Sr3P4 (Fdd2), (010)-oriented surface, slab thickness = 8.6 Å by PET-MAD-S 1.6+D3(BJ) (machine-learned potential) -> surface energy 0.73 J/m²
Co2GeSi (C2/m), (100)-oriented surface, slab thickness = 11.6 Å by DFT (PBE) -> average nearest-neighbour interatomic distance 2.324 Å, film thickness (nucleus to nucleus) 10.14 Å, minimum nearest-neighbour distance 2.260 Å
Mg2ZnO3 (P-3m1), neutral magnesium-on-zinc antisite (Mg_Zn), supercell size: 24 atoms by DFT (r2SCAN) -> calculated maximum gap around the Fermi energy 3.839 eV, calculated gap between the highest occupied and lowest unoccupied levels 3.839 eV
titanium orthosilicate (F-43m) by PW91 -> calculated E_g 4.01 eV
InGaS2 (Pmn21) by HSEsol -> calculated E_g 2.03 eV
ZrTiSi2 (Pmn21) by DFT (r2SCAN) (remark: doubtful: it includes the strain energy of another functional's geometry) -> ΔE_f -0.87 eV per atom
Ga8Se7S, neutral selenium vacancy (V_Se) (site 1 of 3) in a sheet, supercell size: 32 atoms by PBE+D3 -> conduction band minimum below the vacuum level 4.41 eV
wurtzite boron nitride, (10-10)-oriented surface, slab thickness = 11.0 Å by HSEsol -> calculated E_g 5.21 eV; vs lab value: bulk BN (hexagonal, P63/mmc): band gap = 6.4 eV (approximate)
NbSiC2 (P63mc), (10-10)-oriented surface, slab thickness = 11.0 Å by DFT (PBEsol) -> work function φ 4.09 eV
MnFeNi6 (Fm-3m), Pd substituting for Ni, 1 in 24 by DFT (PBEsol) -> length of lattice vector a 7.035 Å, average bond length at the dopant site (12 nearest neighbors) 2.532 Å, relative change in volume per atom 1.481 %
TaMo (Cmmm), (100)-oriented surface, slab thickness = 6.4 Å by DFT (PBE) -> work function φ 3.92 eV
CoNiSi4 (P4/mmm) by GFN1-xTB (tight binding) -> volume 14.2 Å^3/atom
OsRuAl4 (C2/m), (110) surface, 8.8 Å film by DFT (PBE) -> work function φ 4.36 eV
lithium hydride (R-3m), neutral lithium vacancy (V_Li), -2.4% biaxial (111) strain, 54-atom supercell, H-rich conditions by DFT (LDA) (remark: doubtful: it includes the strain energy of another functional's geometry) -> ΔE_f 2.02 eV
Mo3Se2S4 (P1), sheet, 1 layer by HSE06@PBE -> valence band maximum below the vacuum level 5.76 eV
Nb2AsP (Imm2) by DFT (PBE) (remark: doubtful: it includes the strain energy of another functional's geometry) -> ΔE_f -0.83 eV per atom
bismuth oxyselenide (I4/mmm), (100)-oriented surface, slab thickness = 7.7 Å by DFT (LDA) -> calculated minimum vertical band gap 1.543 eV
TiReSi, (10-10) film, about 8 Å thick (on the ordered crystal's own axes), with W for the outermost Re by revPBE -> electronic density of states near the Fermi level (within about 0.2 eV) 0.891 states/eV per atom
AlCu (R-3m), (10-10)-oriented surface, slab thickness = 4.8 Å by DFT (PBEsol) (remark: doubtful: it includes the strain energy of another functional's geometry) -> surface energy 1.42 J/m²
bcc potassium metal, (110)-oriented surface, slab thickness = 14.8 Å by DFT (PBE) -> electronic density of states near the Fermi level (within about 0.2 eV) 0.824 states/eV per atom
HfSn2S4Se2, neutral tin vacancy (V_Sn) (next to 3 S and 3 Se) in a sheet, 27-atom supercell, elemental reference states by PET-OMat-S (machine-learned potential) -> ΔE_f 2.36 eV
alpha-germanium monotelluride (R3m), (11-20)-oriented surface, slab thickness = 6.2 Å by HSE06@PBE -> calculated E_g 0.79 eV; vs lab value: bulk GeTe (R3m): optical gap = 0.8 eV (crystalline, approximate absorption edge, probably Burstein-shifted above the true gap)
Sn2S3Se (Cm), 2D sheet, 2-layer stack by HSE06@PBE -> calculated E_g 1.75 eV
Hf2CSn MAX phase, neutral hafnium vacancy (V_Hf), supercell size: 32 atoms by DFT (PBE) (remark: doubtful) -> electronic density of states near the Fermi level (within about 0.4 eV) 0.299 states/eV per atom
CdZn4S4Te (R3m) by DFT (PBE) (remark: doubtful: the gap is so narrow that the bands may be crossed or inverted) -> calculated minimum vertical band gap 0.107 eV
GeSi2N4 (Pm) by DFT (PBEsol) -> ΔE_f -0.88 eV per atom
rock-salt YS (Fm-3m), (001) surface, 13.8 Å film by PBE+SOC -> electronic density of states near the Fermi level (within about 0.2 eV) 0.413 states/eV per atom
MgZnSe2 (R3m), (11-20)-oriented surface, slab thickness = 8.2 Å by DFT (PBEsol) -> valence band maximum below the vacuum level 5.99 eV
BP, (110) film, about 11 Å thick, with N for the outermost P by DFT (PBE) -> valence band maximum below the vacuum level 4.99 eV
AlB2P3 (Cmc21), neutral phosphorus-on-boron antisite (P_B), 72-atom supercell, elemental reference states by PBE+D3(BJ) (remark: doubtful: it includes the strain energy of another functional's geometry) -> ΔE_f 2.50 eV
TiPtSi2 (Pmn21), (100)-oriented surface, slab thickness = 6.0 Å by DFT (LDA) -> work function φ 4.79 eV
Bi2OS2, 2D sheet by DFT (PBEsol) -> length of lattice vector a 3.915 Å, height difference Δz between the highest and lowest atoms 11.12 Å